Computed values

## the aqueous cleavage of the Si-O bond of Si(OSi(OH)3)2F-OSi(OH)3 (a cluster model of SiO2) by water (helped by H3PO4), 3 further explicit waters, etchant at 1 mol/L, associative path
ωB97M-V/SMD//B3LYP-D4 results
remark: this method missed its lab check
electronic energy of the third intermediate (an adduct) with respect to the isolated reactants: -26.3 kJ mol⁻¹
E_el(TS4, Si–O cleavage) − E_el(separated reactants): -23.2 kJ mol⁻¹
electronic energy ΔE of the product complex referenced to the free reactants: -40.2 kJ mol⁻¹

## the aqueous cleavage of the Si-O bond of Si(OH)2F-OSi(OH)3 (a cluster model of SiO2) by water, 3 further explicit waters, in pure water, associative path
ωB97M-V/SMD//B3LYP-D4 results
remark: this method missed its lab check
electronic energy of the third intermediate (an adduct) with respect to the isolated reactants: -26.0 kJ mol⁻¹
E_el(TS4, Si–O cleavage) − E_el(separated reactants): -15.4 kJ mol⁻¹
electronic energy ΔE of the product complex referenced to the free reactants: -48.1 kJ mol⁻¹

## Si–N bond scission by H3PO4 in water for the SiH(NH2)2–NHSiH3 cluster model of H-rich SiN_x or polysilazane, 3 additional explicit water molecules, 1 M etchant, associative mechanism
ωB97M-V/SMD//B3LYP-D4 results
remark: this method missed its lab check
electronic energy of the third intermediate (an adduct) with respect to the isolated reactants: -135.6 kJ mol⁻¹
TS4 electronic energy for the H-transfer step referenced to the reactants at infinite separation: -127.5 kJ mol⁻¹
IM4 adduct electronic energy relative to the sum of the isolated reactant energies: -178.8 kJ mol⁻¹
ΔE_el(TS5, Si–N cleavage) vs. separated reactants: -154.9 kJ mol⁻¹
electronic energy ΔE of the product complex referenced to the free reactants: -177.7 kJ mol⁻¹

## Si–N bond scission by N(CH3)4⁺/OH⁻ in water for the Si(OH)3-NH2 cluster model of silicon nitride, 3 additional explicit water molecules, 1 M preassociated etchant, associative pathway
ωB97M-V/SMD//B3LYP-D4 results
remark: this method missed its lab check
electronic energy of the third intermediate (an adduct) with respect to the isolated reactants: -84.8 kJ mol⁻¹
E_el(TS4, Si–N cleavage) − E_el(separated reactants): -77.1 kJ mol⁻¹
electronic energy ΔE of the product complex referenced to the free reactants: -124.6 kJ mol⁻¹

## wet-etch step in which H2SO4 in water breaks the Ge-O bond of Ge(OH)3-OSiH3 (cluster model of the oxide formed on SiGe), 3 additional explicit water molecules, 1 M preassociated etchant, associative pathway
ωB97M-V/SMD//B3LYP-D4 results
remark: this method missed its lab check
electronic energy of the third intermediate (an adduct) with respect to the isolated reactants: -49.7 kJ mol⁻¹
E_el(TS4, Ge–O cleavage) − E_el(separated reactants): -24.8 kJ mol⁻¹
electronic energy ΔE of the product complex referenced to the free reactants: -34.2 kJ mol⁻¹

## Si-N bond breaking by H2O (H3PO4-assisted, aqueous, Si3N4 cluster model Si(NH2)3-NHSi(NH2)3), 3 additional explicit water molecules, 1 M etchant, associative mechanism
ωB97M-V/SMD//B3LYP-D4 results
remark: this method missed its lab check
electronic energy of the third intermediate (an adduct) with respect to the isolated reactants: -148.3 kJ mol⁻¹
E_el(TS4, Si–N cleavage) − E_el(separated reactants): -121.1 kJ mol⁻¹
electronic energy ΔE of the product complex referenced to the free reactants: -203.6 kJ mol⁻¹

## aqueous hydrolysis of the Si-N bond of Si(NH2)2(OH)-NHSiH3 (Si3N4 cluster model) assisted by ethylenediamine (EDA), 3 additional explicit water molecules, 1 M etchant, associative mechanism
ωB97M-V/SMD//B3LYP-D4 results
remark: this method missed its lab check
electronic energy of the third intermediate (an adduct) with respect to the isolated reactants: -48.8 kJ mol⁻¹
E_el(TS4, Si–N cleavage) − E_el(separated reactants): -36.4 kJ mol⁻¹
electronic energy ΔE of the product complex referenced to the free reactants: -81.7 kJ mol⁻¹

## aqueous Sc(OH)2(H2O)-OSc(OH)2(H2O) + HF2⁻ reaction (Sc–O cleavage, Sc2O3 cluster model), explicit solvation by 3 further H2O, 1 mol dm⁻³ etchant, mechanism in which the metal first coordinates the new ligand
ωB97M-V/SMD//B3LYP-D4 results
remark: this method missed its lab check; includes the metal's uptake of water; the metal may hold too few waters; forms with a further bridge, which can be much lower, were left out
electronic energy of the third intermediate relative to the separated reactants (with the bond whole and a new group other than water on the metal): -206.6 kJ/mol
E_el(TS4, Sc–O cleavage) − E_el(separated reactants): -189.6 kJ mol⁻¹
electronic energy ΔE of the product complex referenced to the free reactants: -201.2 kJ mol⁻¹

## aqueous-phase Si-N cleavage by HF + H3PO4 in Si(NHSiH3)2(OH)-NHSiH3 (SiN cluster model), 3 additional explicit water molecules, 1 M preassociated etchant, associative pathway
ωB97M-V/SMD//B3LYP-D4 results
remark: this method missed its lab check
electronic energy of the third intermediate (an adduct) with respect to the isolated reactants: -128.7 kJ mol⁻¹
IM4 adduct electronic energy relative to the sum of the isolated reactant energies: -116.1 kJ mol⁻¹
E_el(TS4, Si–O cleavage) − E_el(separated reactants): -64.3 kJ mol⁻¹
ΔE_el(INT5, adduct) vs. separated reactants: -100.5 kJ mol⁻¹
electronic energy of the sixth intermediate relative to the separated reactants (adduct): -101.1 kJ/mol
ΔE_el(TS5, Si–N cleavage) vs. separated reactants: -73.9 kJ mol⁻¹

## aqueous Hf(OH)3-OHf(OH)3 + HF2⁻ reaction (Hf–O cleavage, HfO2 cluster model), explicit solvation by 2 further H2O, 1 mol dm⁻³ etchant, mechanism in which the metal first coordinates the new ligand
ωB97M-V/SMD//B3LYP-D4 results
remark: this method missed its lab check; includes the metal's uptake of water; the metal may hold too few waters; forms with a further bridge, which can be much lower, were left out
electronic energy of the third intermediate relative to the separated reactants (with the bond whole and a new group other than water on the metal): -253.9 kJ/mol
E_el(TS4, Hf–O cleavage) − E_el(separated reactants): -194.4 kJ mol⁻¹
electronic energy ΔE of the product complex referenced to the free reactants: -199.9 kJ mol⁻¹

## the aqueous cleavage of the Si-N bond of Si(NH2)2F-NHSiH3 (a cluster model of silicon nitride) by HF2⁻ with NH4⁺, 3 further explicit waters, etchant at 1 mol/L, its parts already together, associative path
ωB97M-V/SMD//B3LYP-D4 results
remark: this method missed its lab check
electronic energy of the third intermediate (an adduct) with respect to the isolated reactants: -152.9 kJ mol⁻¹
TS4 electronic energy for the H-transfer step referenced to the reactants at infinite separation: -96.7 kJ mol⁻¹
IM4 adduct electronic energy relative to the sum of the isolated reactant energies: -96.4 kJ mol⁻¹
electronic energy of the fifth transition state relative to the separated reactants (H transfer): -88.8 kJ/mol
ΔE_el(INT5, adduct) vs. separated reactants: -119.0 kJ mol⁻¹
electronic energy of the sixth transition state relative to the separated reactants (Si-N breaks): -83.4 kJ/mol

## aqueous cleavage of the Hf-N bond of Hf(NH2)3-NHHf(NH2)3 (a cluster model of a nitrogen-rich nitride of Hf) by HF2⁻, explicit solvation by 3 further H2O, 1 mol dm⁻³ etchant, mechanism in which the metal first coordinates the new ligand
ωB97M-V/SMD//B3LYP-D4 results
remark: this method missed its lab check; includes the metal's uptake of water; the metal may hold too few waters; forms with a further bridge, which can be much lower, were left out
electronic energy of the third intermediate relative to the separated reactants (with the bond whole and a new group other than water on the metal): -558.2 kJ/mol
E_el(TS4, Hf–N cleavage) − E_el(separated reactants): -511.6 kJ mol⁻¹
electronic energy ΔE of the product complex referenced to the free reactants: -545.5 kJ mol⁻¹

## Si-N bond breaking by acid hydrolysis (H3O⁺ in water, Si3N4 cluster model Si(NH2)2F-NHSiH3), 3 additional explicit water molecules, 1 M etchant, associative mechanism
ωB97M-V/SMD//B3LYP-D4 results
remark: this method missed its lab check
electronic energy of the third intermediate (an adduct) with respect to the isolated reactants: -152.7 kJ mol⁻¹
electronic energy of the fourth transition state relative to the separated reactants (Si-O forms): -124.5 kJ/mol
IM4 adduct electronic energy relative to the sum of the isolated reactant energies: -142.9 kJ mol⁻¹
electronic energy of the fifth transition state relative to the separated reactants (3 H transfers): -117.0 kJ/mol
ΔE_el(INT5, adduct) vs. separated reactants: -189.5 kJ mol⁻¹
electronic energy of the sixth transition state relative to the separated reactants (Si-N breaks): -156.1 kJ/mol

## aqueous cleavage of the Si-O bond of SiF3-OSi(CH3)3 (a cluster model of a silylated oxide or low-k film) by water (helped by H3PO4), 3 additional explicit water molecules, 1 M etchant, associative mechanism
ωB97M-V/SMD//B3LYP-D4 results
remark: this method missed its lab check
electronic energy of the third intermediate (an adduct) with respect to the isolated reactants: -32.9 kJ mol⁻¹
E_el(TS4, Si–O cleavage) − E_el(separated reactants): -18.7 kJ mol⁻¹
electronic energy ΔE of the product complex referenced to the free reactants: -27.2 kJ mol⁻¹

## the aqueous cleavage of the Si-O bond of SiF2-O in the ring SiF2O(SiH2O)2 (a cluster model of strained SiO2) by HF2⁻, 3 further explicit waters, etchant at 1 mol/L, associative path
ωB97M-V/SMD//B3LYP-D4 results
remark: this method missed its lab check
electronic energy of the third intermediate (an adduct) with respect to the isolated reactants: -55.0 kJ mol⁻¹
electronic energy of the fourth transition state relative to the separated reactants (Si-O breaks and H transfer): -54.7 kJ/mol
electronic energy ΔE of the product complex referenced to the free reactants: -104.9 kJ mol⁻¹

## the aqueous cleavage of the Si-O bond of Si(CH2SiH3)(OH)2-OSiH3 (a cluster model of a low-k film or a silane's monolayer) by HF with H3O⁺, 3 further explicit waters, etchant at 1 mol/L, its parts already together, associative path
ωB97M-V/SMD//B3LYP-D4 results
remark: this method missed its lab check
electronic energy of the third intermediate (an adduct) with respect to the isolated reactants: -25.8 kJ mol⁻¹
TS4 electronic energy for the H-transfer step referenced to the reactants at infinite separation: -22.4 kJ mol⁻¹
IM4 adduct electronic energy relative to the sum of the isolated reactant energies: -37.7 kJ mol⁻¹
ΔE_el(TS5, Si–O cleavage) vs. separated reactants: -34.1 kJ mol⁻¹
electronic energy ΔE of the product complex referenced to the free reactants: -60.7 kJ mol⁻¹

## cleavage of the Si-N bond in Si(NH2)3-NHSi(OH)3 (a Si3N4 model cluster) by aqueous F⁻, 3 additional explicit water molecules, 1 M etchant, associative mechanism
ωB97M-V/SMD//B3LYP-D4 results
remark: this method missed its lab check
electronic energy of the third intermediate (an adduct) with respect to the isolated reactants: -60.9 kJ mol⁻¹
TS4 electronic energy for the H-transfer step referenced to the reactants at infinite separation: -39.7 kJ mol⁻¹
IM4 adduct electronic energy relative to the sum of the isolated reactant energies: -57.1 kJ mol⁻¹
ΔE_el(TS5, Si–N cleavage) vs. separated reactants: -43.3 kJ mol⁻¹
electronic energy ΔE of the product complex referenced to the free reactants: -110.4 kJ mol⁻¹

## F⁻ attack on a Ge(OH)3-SnH3 cluster representing GeSn with Ge–Sn bond rupture in aqueous medium, 3 additional explicit water molecules, 1 M etchant, associative mechanism
ωB97M-V/SMD//B3LYP-D4 results
remark: this method missed its lab check
electronic energy of the third intermediate relative to the separated reactants (with the bond broken and a new group on the center): 8.2 kJ/mol
TS4 electronic energy for the H-transfer step referenced to the reactants at infinite separation: 41.4 kJ mol⁻¹
electronic energy ΔE of the product complex referenced to the free reactants: -37.5 kJ mol⁻¹

## Si–O scission by OH⁻(aq) at the Si(OH)2-O linkage of the ring cluster Si(OH)2O(SiH2O) representing strained SiO2, 3 additional explicit water molecules, 1 M etchant, associative mechanism
ωB97M-V/SMD//B3LYP-D4 results
remark: this method missed its lab check
electronic energy of the third intermediate (an adduct) with respect to the isolated reactants: -137.5 kJ mol⁻¹
E_el(TS4, Si–O cleavage) − E_el(separated reactants): -132.2 kJ mol⁻¹
electronic energy ΔE of the product complex referenced to the free reactants: -192.1 kJ mol⁻¹

## aqueous cleavage of the Sb-O bond of Sb(OH)2-OSb(OH)2 (a cluster model of the native oxide of a III-V compound of Sb) by water, model with 3 extra explicit waters, reacting associatively in pure water
ωB97M-V/SMD//B3LYP-D4 results
remark: this method missed its lab check
electronic energy of the third intermediate (an adduct) with respect to the isolated reactants: -31.5 kJ mol⁻¹
electronic energy ΔE of the product complex referenced to the free reactants: -32.0 kJ mol⁻¹

## HF-induced Si–N bond scission at the SiF2-NH unit of the silicon nitride model ring SiF2NH(SiH2NH)2 in water, 3 additional explicit water molecules, 1 M etchant, associative mechanism
ωB97M-V/SMD//B3LYP-D4 results
remark: this method missed its lab check
electronic energy of the third intermediate (an adduct) with respect to the isolated reactants: -87.7 kJ mol⁻¹
E_el(TS4, Si–N cleavage) − E_el(separated reactants): -62.5 kJ mol⁻¹
electronic energy ΔE of the product complex referenced to the free reactants: -140.0 kJ mol⁻¹

## aqueous reaction Si(OSiH3)3-NHSiH3 + H2O (Si-N bond cleavage, silicon oxynitride cluster model), model with 3 extra explicit waters, reacting associatively in pure water
ωB97M-V/SMD//B3LYP-D4 results
remark: this method missed its lab check
electronic energy of the third intermediate (an adduct) with respect to the isolated reactants: -44.6 kJ mol⁻¹
E_el(TS4, Si–N cleavage) − E_el(separated reactants): -35.9 kJ mol⁻¹
electronic energy ΔE of the product complex referenced to the free reactants: -60.0 kJ mol⁻¹

## the aqueous cleavage of the Si-O bond of SiF3-OSi(OH)3 (a cluster model of SiO2) by water, 3 further explicit waters, in pure water, associative path
ωB97M-V/SMD//B3LYP-D4 results
remark: this method missed its lab check
electronic energy of the third intermediate (an adduct) with respect to the isolated reactants: -38.9 kJ mol⁻¹
E_el(TS4, Si–O cleavage) − E_el(separated reactants): -34.6 kJ mol⁻¹
electronic energy ΔE of the product complex referenced to the free reactants: -55.5 kJ mol⁻¹

## the aqueous cleavage of the Si-N bond of SiF2-NH in the ring SiF2NH(SiH2NH)2 (a cluster model of silicon nitride) by F⁻, 3 further explicit waters, etchant at 1 mol/L, associative path
ωB97M-V/SMD//B3LYP-D4 results
remark: this method missed its lab check
electronic energy of the third intermediate (an adduct) with respect to the isolated reactants: -89.4 kJ mol⁻¹
E_el(TS4, Si–N cleavage) − E_el(separated reactants): -85.5 kJ mol⁻¹
electronic energy ΔE of the product complex referenced to the free reactants: -127.0 kJ mol⁻¹

## the aqueous cleavage of the Si-N bond of Si(NH2)2F-NHSiH3 (a cluster model of silicon nitride) by F⁻, 2 further explicit waters, etchant at 1 mol/L, associative path
ωB97M-V/SMD//B3LYP-D4 results
remark: this method missed its lab check
electronic energy of the third intermediate (an adduct) with respect to the isolated reactants: -60.3 kJ mol⁻¹
TS4 electronic energy for the H-transfer step referenced to the reactants at infinite separation: -21.7 kJ mol⁻¹
IM4 adduct electronic energy relative to the sum of the isolated reactant energies: -29.2 kJ mol⁻¹
electronic energy of the fifth transition state relative to the separated reactants (Si-N breaks and H transfer): -12.8 kJ/mol
electronic energy ΔE of the product complex referenced to the free reactants: -98.2 kJ mol⁻¹

## Si-N cleavage by F⁻(aq) + NH4⁺(aq) in Si(NH2)3-N(SiH3)2 (SiN cluster model), 3 additional explicit water molecules, 1 M preassociated etchant, associative pathway
ωB97M-V/SMD//B3LYP-D4 results
remark: this method missed its lab check
electronic energy of the third intermediate (an adduct) with respect to the isolated reactants: -100.4 kJ mol⁻¹
E_el(TS4, Si–N cleavage) − E_el(separated reactants): -21.5 kJ mol⁻¹
electronic energy ΔE of the product complex referenced to the free reactants: -102.3 kJ mol⁻¹

## the aqueous cleavage of the Ge-Si bond of Ge(OH)2F-SiH3 (a cluster model of SiGe) by HF2⁻, 3 further explicit waters, etchant at 1 mol/L, associative path
ωB97M-V/SMD//B3LYP-D4 results
remark: this method missed its lab check
electronic energy of the third intermediate relative to the separated reactants (with the bond broken and a new group on the center): 71.7 kJ/mol
electronic energy of the fourth transition state relative to the separated reactants (2 H transfers): 84.0 kJ/mol
electronic energy ΔE of the product complex referenced to the free reactants: -89.6 kJ mol⁻¹

## aqueous Ge(OH)3-SnH3 + HF2⁻ reaction (Ge–Sn cleavage, GeSn cluster model), 3 additional explicit water molecules, 1 M etchant, associative mechanism
ωB97M-V/SMD//B3LYP-D4 results
remark: this method missed its lab check
electronic energy of the third intermediate relative to the separated reactants (with the bond broken and a new group on the center): 3.7 kJ/mol
electronic energy of the fourth transition state relative to the separated reactants (2 H transfers): 27.0 kJ/mol
electronic energy ΔE of the product complex referenced to the free reactants: -67.2 kJ mol⁻¹

## the aqueous cleavage of the Si-N bond of Si(NH2)3-NHCH3 (a cluster model of SiCN) by H3PO4, 3 further explicit waters, etchant at 1 mol/L, associative path
ωB97M-V/SMD//B3LYP-D4 results
remark: this method missed its lab check
electronic energy of the third intermediate (an adduct) with respect to the isolated reactants: -184.0 kJ mol⁻¹
E_el(TS4, Si–N cleavage) − E_el(separated reactants): -126.6 kJ mol⁻¹
electronic energy ΔE of the product complex referenced to the free reactants: -239.0 kJ mol⁻¹

## the aqueous cleavage of the Si-O bond of Si(OH)3-OSiH3 (a cluster model of SiO2) by water, 3 further explicit waters, in pure water, associative path
ωB97M-V/SMD//B3LYP-D4 results
remark: this method missed its lab check
electronic energy of the third intermediate (an adduct) with respect to the isolated reactants: 14.2 kJ mol⁻¹
E_el(TS4, Si–O cleavage) − E_el(separated reactants): 17.4 kJ mol⁻¹
electronic energy ΔE of the product complex referenced to the free reactants: -26.8 kJ mol⁻¹

## aqueous etch step in which acid hydrolysis with H3O⁺ breaks the Si-N bond of SiF2-NH in silicon nitride modeled as the ring cluster SiF2NH(SiH2NH)2, 3 additional explicit water molecules, 1 M etchant, associative mechanism
ωB97M-V/SMD//B3LYP-D4 results
remark: this method missed its lab check
electronic energy of the third intermediate (an adduct) with respect to the isolated reactants: -63.5 kJ mol⁻¹
IM4 adduct electronic energy relative to the sum of the isolated reactant energies: -61.3 kJ mol⁻¹
TS4 electronic energy for the H-transfer step referenced to the reactants at infinite separation: -46.2 kJ mol⁻¹
ΔE_el(INT5, adduct) vs. separated reactants: -68.3 kJ mol⁻¹
electronic energy of the fifth transition state relative to the separated reactants (Si-O forms): -55.2 kJ/mol
electronic energy of the sixth intermediate relative to the separated reactants (adduct): -114.4 kJ/mol

## HF-mediated Si–N bond cleavage in the Si(NH2)F2-NHSiH3 cluster model of SiN_x in water, 3 additional explicit water molecules, 1 M etchant, associative mechanism
ωB97M-V/SMD//B3LYP-D4 results
remark: this method missed its lab check
electronic energy of the third intermediate (an adduct) with respect to the isolated reactants: -160.3 kJ mol⁻¹
E_el(TS4, Si–N cleavage) − E_el(separated reactants): -121.5 kJ mol⁻¹
electronic energy ΔE of the product complex referenced to the free reactants: -139.4 kJ mol⁻¹